BaIn2Ga in Amm2 | DFT-PBEsol (remark: without LO-TO splitting) | highest Γ-point phonon frequency: 144 1/cm